DFT results

Within r2SCAN+rVV10, ordered Cs0.5Rb0.5Cl3 (P2/m) is found to have a mean electron mass of 1.80 electron masses.
Sr2CaLaTe4 (P2/m) was studied in r2SCAN+rVV10, where its reflectance (450 nm) equals 22 %, its reflectance (550 nm) equals 16 %, its reflectance (633 nm) equals 13 % and its reflectance (650 nm) equals 13 %.
Within r2SCAN meta-GGA, Eu2VSbO7 (Ima2) is found to have a plasma frequency of 0.52 eV, a rms Fermi velocity of 0.34 ×10⁵ m/s, a resistivity times mean free path of 72.0 ×10⁻¹⁶ Ω m², a lowest plasma frequency of 0.33 eV, a highest plasma frequency of 0.69 eV and a resistivity times mean free path along best axis of 48.1 ×10⁻¹⁶ Ω m².
Within r2SCAN meta-GGA, V5Mn4Pd (P4/mmm) is found to have a volume of 14 Å³ per atom.
La2Co3IrAs4 (P-4m2) was studied in r2SCAN meta-GGA, where its field gradient Vzz (La) equals -2.51 ×10²¹ V/m², its field gradient's asymmetry (La) equals 0.98, its quadrupole coupling size (La) equals 12.5 MHz and its highest NQR line (La) equals 2.40 MHz.
Within r2SCAN meta-GGA, PtB (P-3m1) is found to have a reflectance (450 nm) of 49 %, a reflectance (550 nm) of 54 %, a reflectance (633 nm) of 53 % and a reflectance (650 nm) of 53 %.
NiPt2Cu (P4/mmm) was studied in r2SCAN meta-GGA, where its mean Bader basin volume (Ni) equals 10.1 Å³, its mean Bader basin volume (Pt) equals 16.6 Å³ and its mean Bader basin volume (Cu) equals 9.9 Å³.
Na2Tl2PdO6 (C2/m) was studied in r2SCAN meta-GGA, where its hole mass (along b) equals 1.9 m_e, its hole mass (at 6° from the normal to the bc plane) equals 2.1 m_e and its hole mass (at 6° from c) equals 5.7 m_e.
ordered TiIn0.2Ga0.8 (P4/mmm) was studied in r2SCAN meta-GGA, where its interband ε2 (3 eV) equals 13 and its interband ε2 (5 eV) equals 14.
Y4AlGe3 (Pmm2) was studied in r2SCAN meta-GGA, where its colour CIELAB (L*) equals 71, its colour CIELAB (a*) equals -3, its colour CIELAB (b*) equals -2 and its colour CIELAB (C*) equals 3.
KZrVO5 (C2/c) was studied in r2SCAN meta-GGA, where its mean Bader basin volume (K) equals 18.5 Å³, its mean Bader basin volume (Zr) equals 10.4 Å³, its mean Bader basin volume (V) equals 7.6 Å³ and its mean Bader basin volume (O) equals 16.6 Å³.
Within r2SCAN meta-GGA, LaNiRhSbP (P4/nmm) is found to have a states at Fermi level with spin-orbit coupling of 0.40 per eV per atom.
Ba3P2 (P-3m1) was studied in r2SCAN+rVV10 shifted to the HSE06 gap, where its refractive index at long wavelengths equals 2.83, its electronic permittivity equals 8.00, its refractive index at 589 nm equals 3.15, its birefringence at long wavelengths equals 0.143, its birefringence at 589 nm equals 0.369 and its onset of direct absorption at 1 per μm equals 1.09 eV.
Within r2SCAN+U+rVV10, CoSb2F8 (C2/m) is found to have an electrons per atom (filled shells, F 2p) of 5.6 and a band centre from the valence band top (filled shells, F 2p) of -3.90 eV.
Within r2SCAN+U, Li2CoCrO4 (P2/m) is found to have an electrons per atom (filled shells, Co 3d) of 7.2, a band centre from the valence band top (filled shells, Co 3d) of -2.64 eV, an electrons per atom (filled shells, Cr 3d) of 4.1, a band centre from the valence band top (filled shells, Cr 3d) of -2.16 eV, an electrons per atom (filled shells, O 2p) of 5.1 and a band centre from the valence band top (filled shells, O 2p) of -3.62 eV.
Within r2SCAN meta-GGA, IrPtB (Fdd2) is found to have a field gradient Vzz (B) of -0.68 ×10²¹ V/m², a field gradient's asymmetry (B) of 0.84, a quadrupole coupling size (B) of 0.672 MHz and a highest NQR line (B) of 0.373 MHz.
Within r2SCAN+rVV10, Ba2Rh2SnSi (P4mm) is found to have a nearest neighbours (Rh–Si) of 2.36 Å, a nearest neighbours (Rh–Sn) of 2.62 Å, a nearest neighbours (Ba–Sn) of 3.42 Å and a nearest neighbours (Ba–Si) of 3.43 Å.
Within r2SCAN meta-GGA, SrNi2GeP (I4mm) is found to have a bulk modulus of 66 GPa.
Ti4Ru3Pt (Pmmm) was studied in r2SCAN meta-GGA, where its states at the Fermi level equals 0.81 per eV per atom.
fcc Fe (Fm-3m) was studied in r2SCAN meta-GGA, where its absorption of a small sphere in water (400 to 700 nm) equals 18 μm²/μm³ and its absorption of a small sphere in water (700 to 1350 nm) equals 5.2 μm²/μm³.
Ba3PaPu2O9 (C2/m) was studied in r2SCAN+U, where its electrons per atom (filled shells, Ba 5p) equals 5.9, its band centre from the valence band top (filled shells, Ba 5p) equals -13.85 eV, its electrons per atom (filled shells, Pa 6d) equals 1.7, its band centre from the valence band top (filled shells, Pa 6d) equals -5.39 eV, its electrons per atom (filled shells, Pa 5f) equals 1.5 and its band centre from the valence band top (filled shells, Pa 5f) equals -4.17 eV.
CaAg3Al3 (P2_1/m) was studied in r2SCAN meta-GGA, where its electrons per atom (filled shells, Ag 4d) equals 9.8, its band centre from the Fermi level (filled shells, Ag 4d) equals -5.36 eV, its electrons per atom (filled shells, Al 3p) equals 2.5 and its band centre from the Fermi level (filled shells, Al 3p) equals -3.30 eV.
Within r2SCAN meta-GGA, LaIrSi2 (R-3m) is found to have a colour CIELAB (L*) of 69, a colour CIELAB (a*) of 3, a colour CIELAB (b*) of 2 and a colour CIELAB (C*) of 3.
Ba2CuPtO6 (P-3m1) was studied in r2SCAN+U, where its reflectance (450 nm) equals 20 %, its reflectance (550 nm) equals 23 %, its reflectance (633 nm) equals 19 % and its reflectance (650 nm) equals 18 %.